AuPt4Sc (F-43m, cubic); PBEsol; highest zone-centre vibration of the computed cell 281.5 cm⁻¹; Poisson's ratio (Hill average) 0.327; longitudinal speed of sound in a polycrystal 4.370 km/s; transverse speed of sound in a polycrystal 2.217 km/s; elastic Debye temperature 289.1 K
GeSi5C2 (P3m1), N substituting for C (next to 4 Si), 1 in 8; MACE-MPA-0 (machine-learned potential); substitution energy -0.56 eV
ZrTeSe4 (C2/m, monoclinic), nanosheet, number of layers: 2; r2SCAN+D3(BJ) (remark: doubtful); mean electron effective mass 0.17 m_e
Al3CuCo3 (R3m, rhombohedral), Hg incorporated on the Al sublattice (Hg_{Al}) (next to 6 Al and 6 Co), x_Hg = 16.7%; r²SCAN (remark: doubtful); spin polarisation near the Fermi level -38.60 %
HgCs2F6(110) slab (Fm-3m, cubic), slab thickness = 6.4 Å; HSE06 (remark: doubtful); calculated smallest direct gap 0.659 eV
CoAl (P3m1), (11-20) surface, 8.0 Å film; r2SCAN+rVV10; density of states within about 0.2 eV of the Fermi level 0.553 states/eV per atom; spin polarisation near the Fermi level -32.57 %; largest spin moment on one atom 1.849 μB
Pd8SbTe2(100) slab (C2/m, monoclinic), slab thickness = 7.1 Å; PET-OMat-S (machine-learned potential); surface energy 0.45 J/m2
TaW2Mo2Si10 (I4/mmm), Sn substituting for Si (next to 5 Si, 1 Ta and 4 W), 10% Sn; r2SCAN+rVV10; density of states within about 0.4 eV of the Fermi level 0.188 states/eV per atom
PdPt4Fe5(110) slab (P4/mmm, tetragonal), slab thickness = 7.6 Å; EAM (force field); surface energy 2.48 J/m2
φ-AgIn2 (I4/mcm), Al substituting for In, 6.25% Al; r²SCAN (remark: doubtful: the k-mesh, or the interpolation on it, may be too coarse); density of states within about 0.4 eV of the Fermi level 0.344 states/eV per atom
FrTl2Cl3 (I4/mmm), (100) surface, 9.4 Å film; r²SCAN; electron affinity 1.64 eV
MoRu4Ni3 (Pmm2); HSE06; density of states within about 0.4 eV of the Fermi level 0.741 states/eV per atom